Computed values

crystal; system; method; remark; s-like net spin within the atom's PAW radius [electrons]
amorphous InGaZnO4 (cooled at 3 K/ps); "H atom (neighbours In at 1.77 Å (which has 3 O), Ga at 1.94 Å (4 O); nearest O at 2.30 and 2.65 Å) at an O vacancy with one H 2.5 Å away (charge 0; as H on metal; the missing O was bonded to 3 In; the metals nearest to the vacant site are In at 2.1 Å, In at 2.1 Å, In at 2.2 Å, Zn at 2.9 Å and Ga at 3.5 Å)"; HSE06 on r2SCAN geometries; "a learned potential made the glass; it may ionize in a larger cell; this form is never the stable one in HSE06"; 0.026
amorphous Ga-Zn-O with Ga:Zn = 1:2; "H atom (neighbours Ga at 1.60 Å (which has 3 O), Zn at 1.82 Å (3 O); nearest O at 2.64 and 2.66 Å) at an O vacancy holding one H (charge 0; as H on metal; the missing O was bonded to 2 Ga and 1 Zn; nearest metals Zn at 1.6 Å, Ga at 2.0 Å, Ga at 2.6 Å, Ga at 3.2 Å and Zn at 3.2 Å)"; LAK on r2SCAN geometries; "a learned potential made the glass; it may ionize in a larger cell; this form is never the stable one in HSE06"; 0.001